Calculated properties

| formula | symmetry | method | ΔE(VB1–VB2) [eV] |
|---|---|---|---|
| C4H2Cl2N4O2 | C2/c | r²SCAN+rVV10 | 0.00 |
| rhombohedral CaZn3(CO3)4 | R32 | DFT (r2SCAN) | 0.23 |